Computed values

Al2InGaO6 (space group R3) by SevenNet-l3i5+D3(BJ) (machine-learned potential) -> Voigt–Reuss–Hill shear modulus 103.7 GPa, Hill-averaged Young's modulus 265.3 GPa, highest Γ-point phonon frequency of the simulation cell 698.9 1/cm, enthalpy of mixing ΔH_mix from the R3c end members AlGaO3 and AlInO3 16.11 meV per atom, Poisson's ratio (Hill) 0.279, polycrystalline P-wave velocity 7.734 km/s
TiAl (space group P4/nmm), (100) surface, 8.4 Å film by LDA -> vacuum work function 4.03 eV
Zn2SSe (space group R3m), (11-20) surface, 5.9 Å film by GGA-PBE -> specific surface energy 0.37 J/m²
GeSe, Pb atom occupying a Ge lattice site in a sheet, 1 out of 16 by revPBE (remark: doubtful) -> IP 4.07 eV
ZrO2(101) (space group P42/nmc), 8.8 Å thin film by SevenNet-0+D3(BJ) (machine-learned potential) -> specific surface energy 1.29 J/m² [experiment: ZrO2 (tetragonal, P42/nmc): mean surface energy = 0.9 J/m² (powder, nanostructure, surface enthalpy, nanocrystalline, area from XRD crystallite size, oxide melt solution calorimetry)]
KLuF4(11-20) (space group R-3m), 3.9 Å thin film by GGA-PBE -> electron affinity 1.33 eV
rock-salt SnP (space group Fm-3m) by r2SCAN+D3(BJ)-ATM+SOC (remark: doubtful) -> electronic DOS in a window of about ±0.4 eV centered on the Fermi energy 0.309 states/eV per atom
ordered Ge1.5Si1.5N4 (space group P-6) by MACE-MPA-0 (machine-learned potential) -> E_f -0.64 eV atom⁻¹
Pb3SiC2, neutral Pb-on-Si antisite defect in a sheet, 24-atom simulation cell, with respect to the elemental phases by r²SCAN (remark: doubtful: it includes the strain energy of another functional's geometry) -> energy of formation 1.16 eV
TiNbGe2 (space group Cmmm), (100) surface, 7.2 Å film by LDA -> calculated band gap Eg 0.00 eV
hcp Ni (space group P63/mmc), (0001) surface, 4.1 Å film by GGA-PBE -> magnetic moment 0.65 μ_B/atom
LiOH (space group P4/nmm), Pb atom occupying a Li lattice site, doped at 1 in 8, biaxially strained by -1% in the (001) plane by LDA (remark: doubtful: it includes the strain energy of another functional's geometry) -> energy of substitution 5.86 eV